First-principles data

ordered Ba0.5Sr0.5Ni2P2 (P4/mmm, No. 123) by r²SCAN -> flat-surface absorptance averaged over the solar spectrum 44 %, −ε1/ε2 at 633 nm 0.29, reflectivity at 633 nm 44 %, visible light transmission (VLT) at 10 nm film thickness 54 %, absolute reflectance anisotropy between polarizations at 633 nm 29 points, ratio of the second-largest to the largest principal plasma energy 1
CsRh2Bi2 (I4/mmm, No. 139) by r²SCAN -> rms electron velocity at the Fermi level 5.69 10⁵ m/s, intermediate plasma frequency ωp normalized to the smallest ωp 1.8
AlAsO4 (aluminum arsenate) (Cmmm, No. 65), compare: structure by RPBE -> Eg (RPBE) 1.15 eV
RbB5C (Pm, No. 6) by r²SCAN -> computed energy gap 1.3 eV
AlWO4 (C2/m, No. 12) by DD-r2SCANH with spin-orbit coupling -> computed energy gap 2.8 eV
NaInSBr2 (C2/c, No. 15) by r2SCAN+rVV10 -> ρ_calc 3.76 g cm⁻³, cohesive energy Ec 3.14 eV atom⁻¹
LiZr2Te3 (R3m) by r²SCAN -> formation enthalpy -1.1 eV atom⁻¹
CsSiPTe (P-1, No. 2) by r2SCAN+rVV10 -> modulus of rigidity (G) 7.6 GPa, Young's modulus of elasticity 19.6 GPa
GaOBr (Pmmn) by r²SCAN -> ρ_calc 5.03 g cm⁻³, decomposition energy (negative if stable) 75 meV atom⁻¹, cohesive energy Ec 3.85 eV atom⁻¹
Ba2Nb5O8N (P4/mmm, No. 123) by r²SCAN -> ρ_calc 6.84 g cm⁻³, cohesive energy Ec 6.64 eV atom⁻¹, DOS at the Fermi level 0.244 per eV per atom
Tl2FeGaS4 (C2) by r2SCAN+rVV10 -> formation enthalpy -0.6 eV atom⁻¹
ThAlH (Cmcm, No. 63) by r2SCAN+rVV10 -> magnetic moment per atom 0.0 Bohr magnetons per atom
WAl3B8 (R-3m, No. 166) by r²SCAN -> mean atomic volume 9 Å³/atom
wurtzite GaN (P63mc) by r²SCAN -> maximum thickness-extensional electromechanical coupling coefficient k_t² 1.5 %, max. longitudinal piezoelectric d coefficient 2.5 pC/N, highest longitudinal piezoelectric stress constant 0.75 C m⁻², maximum longitudinal piezoelectric voltage coefficient 25.9 mV m/N, hydrostatic charge constant (dh) 0.1 pC/N, orientation-optimized shear piezoelectric coefficient 3.6 pC/N
Rb3CrN3 (C2/m, No. 12) by r²SCAN -> mean atomic volume 21 Å³/atom
MgHf2N3 (P-3m1) by PBEsol -> ρ(300 K) for 8 nm × 8 nm wire 41.8 micro-ohm cm